Computed values

amorphous InGaZnO4 with 6.9 OH per nm², surface In atom (bonded to 4 O, and to Cl of the adsorbate; 1.3 Å below the adsorbate-free surface's top heavy atom) beside reacted SiMe3Cl (split into C3H9Si (on O) and Cl (on In)), coverage 0.86 per nm²
functional: HSE06 ΔSCF on r²SCAN+rVV10 geometries
remark: its lab check passed, but had no case like this; one small patch, and a learned potential made the glass; the surface is metastable, as it has a lower form; its calibration, in a metal, may not carry over; other products may be lower
EB(In 3d5/2) (adsorbate-free surface E_vac = 0, calibrated to one experimental line): 449.80 eV

gas-phase dissociation MoCpH(CO)2⁺ → MoH(CO)2⁺ + Cp
functional: ωB97M-V//ωB97X-D3(BJ)
remark: not checked against measurements; a ground state's spin is unsure
dissociation energy (T = 0 K): 4.58 eV

gas-phase reaction Mo2O4Br4 → 2 MoO2Br2
functional: r²SCAN+rVV10//PBE0-D3(BJ)
remark: not checked against measurements
dissociation enthalpy (T = 298 K): 26.0 kJ mol⁻¹

amorphous oxide of In and Ga in the atomic ratio 3:1, O atom (bonded to 4 In at 2.12 to 2.26 Å), quenched sample no. 1, free of defects
functional: LAK on r²SCAN geometries
remark: such values missed their lab check; a learned potential made the glass
¹⁷O quadrupole coupling C_Q (eQV_zz/h): 0.80 MHz

dissociative electron capture by gaseous (CF3)2CHOH to form the CF3CHCF3⁻ anion and neutral OH, parent molecule: hexafluoroisopropanol
functional: PBE0-D3(BJ)//ωB97X-D3(BJ)
remark: not checked against measurements
thermochemical reaction threshold ΔE(0 K): 1.46 eV

the C11b MoSi2(110) / 2.8 C atoms per nm² / C11b MoSi2(110) junction, listed from the bottom up, close-packed rows parallel
functional: r2SCAN meta-GGA
remark: an idealized interface
average net charge of the interlayer's carbon atoms from Bader partitioning: -1.84 e
minimum C–Si separation: 1.87 Å
minimum C–Mo separation: 2.07 Å

amorphous SiO2 of low density, reaction Si-O + H2O → Si-OH + H-O of one molecule with one Si-O bond, at one 1.63 Å bond picked for a low transition state, with the attacked Si bonded to 4 O, and the leaving O to 2 Si at an angle of 125° to the bond, in the product
functional: r²SCAN+rVV10
remark: the glass is a bond-switching model
Si···O separation of the attacked centre and the leaving atom: 2.81 Å
Si–O_mol distance at the attacked Si: 1.61 Å
distance between the O of the molecule and the transferred H: 2.76 Å
leaving O–transferred H separation: 0.97 Å

the aqueous cleavage of the Si-O bond of Si(OH)3-OAs(OH)2 (a cluster model of arsenic-doped oxide) by H3PO4, 3 further explicit waters, etchant at 1 mol/L, associative path
functional: ωB97M-V/C-PCM//B3LYP-D4
remark: this method missed its lab check
Gibbs free energy of the reactant complex relative to the separated reactants at 25 °C: 20.7 kJ mol⁻¹
Gibbs energy of activation Δ‡G for TS1 measured from the isolated reactants (formation of the Si-O bond, 25 °C): 64.0 kJ mol⁻¹
ΔG of the first intermediate (adduct) vs. separated reactants at 25 °C: 49.4 kJ mol⁻¹
second-intermediate free energy referenced to the free reactants (adduct, 25 °C): 53.3 kJ mol⁻¹
TS3 free energy vs. free reactants (Si-O bond rupture, 25 °C): 57.0 kJ mol⁻¹
free energy of the product complex with respect to the isolated reactants at 25 °C: 8.4 kJ mol⁻¹

HCHO on unpassivated, bare W(110), associative (non-dissociative) adsorption at 0.88 nm⁻²
functional: r²SCAN+rVV10
remark: this method missed its lab check
adsorbate binding energy Eb (more negative = stronger binding): -2.83 eV

intergranular diffusion of Ga in fcc Au along the (321)[-111] symmetric tilt CSL boundary (Σ7)
functional: DFT (PBEsol)
remark: the same calculation in r2SCAN missed its lab check
relative stability of substitutional Ga (energy above the lowest-energy Ga state there): 0.00 eV
relative energy of the substitutional Ga–vacancy pair on Au sites, referenced to the most stable Ga state there: 0.36 eV
Ga interstitial(cy) energy relative to the Ga ground-state configuration there: 0.38 eV

TaN (P-6m2, #187), self-supporting film (orientation (10-10), thickness 1.27 nm), asymmetric slab of 10 atomic layers, Ta-terminated top surface
functional: PBEsol on rescaled r²SCAN geometries
remark: this method missed its lab check on elements' work functions
(Φ_top + Φ_bottom)/2: 5.41 eV

α-BeO, vacancy-mediated N diffusion on the O sublattice, path: the lowest for long-range travel within one plane, charge +1
functional: r2SCAN meta-GGA
remark: a rival form or path lies close; not checked against measurements
migration volume (positive if pressure raises the barrier): 1.3 Å3
∂Em/∂ε_biax in the (001) plane, tensile strain positive: 19 meV/%
lower limit over orientations of the slope of hopping barrier versus tensile strain, uniaxial loading along [100]: -39 meV/%
largest (most positive) strain coefficient of the migration energy among orientations, under uniaxial tension along [100]: 98 meV/%

amorphous multicomponent oxide with In, Ga and Zn cations in a mole ratio of 1:1:4, O atom (bonded to 1 In and 2 Zn; 2.98 Å from the defect) at interstitial H (charge +1; as a hydroxyl; nearest metals Zn at 2.5 Å, Zn at 2.5 Å, Zn at 2.6 Å, Zn at 2.7 Å and Ga at 3.2 Å)
functional: r2SCAN meta-GGA
remark: not checked against measurements; a learned potential made the glass; without the cell's charged background, about 0.2 eV higher per unit of positive charge; with the core hole its sign may differ
initial-state O 1s core-level binding energy shift relative to the O average in the defect-free film: -0.40 eV
change in the atom's initial-state O 1s binding energy on introducing the defect: 0.22 eV

HiPr-amd adsorbed on Cu(111), HiPr-amd: N,N'-diisopropylacetamidine
functional: optB88-vdW//rev-vdW-DF2
remark: the same calculation in rev-vdW-DF2 missed its lab check on binding energies
harmonic Gibbs free energy of adsorption at 10 Pa and 200 °C: 0.18 eV
harmonic Gibbs free energy of adsorption at 10 Pa and 300 °C: 0.47 eV
harmonic Gibbs free energy of adsorption at 10 Pa and 400 °C: 0.76 eV

amorphous oxide of In and Zn in the atomic ratio 1:1, O atom (neighbours Zn at 2.00 Å (which has 4 O), Zn at 2.06 Å (4 O), In at 2.16 Å (6 O), In at 2.32 Å (5 O)), pristine, quenched model 2, 1 eV broadening, energies calibrated against the measured ZnO peak
functional: r²SCAN with half a core hole
remark: such values missed their lab check; a learned potential made the glass
O K-edge XANES onset energy at σ = 0.25 Mb: 531.20 eV
spectral centroid Ec of the oxygen K-edge absorption in the range 528 to 548 eV: 538.35 eV
O K-edge NEXAFS peak position (1st of 3): 533.6 eV
position of the 2nd of 3 oxygen K-edge absorption peaks: 536.4 eV
E_peak (O K-edge absorption, peak 3 of 3): 539.9 eV

monoclinic HfO2, missing Hf atom complexed with H in an interstitial position, charge -1, atom: Hf with 6 O at 2.03 to 2.21 Å, 3.5 Å from the defect
functional: r2SCAN meta-GGA
ground-state q_Bader(Hf): 2.61 e
change in Hf Bader charge relative to the perfect crystal: -0.04 e